crystal	symmetry	system	functional	result
K5CoPoO2	P4/mmm	-	r2SCAN+rVV10	max. atomic spin moment ms 1.754 μB
AgZnGaSe3 (010)	Cm	d_slab = 10.0 Å	optB86b-vdW	computed direct gap Eg,dir 1.296 eV
Cs3ClBr2	P-3m1	(10-10) surface, 8.7 Å film	HISS	E_vac − E_VBM 6.1 eV
Ti4RuCoCu2 (110)	P4mm	d_slab = 4.3 Å	GGA-PBEsol	surface energy γ 2.0 J/m2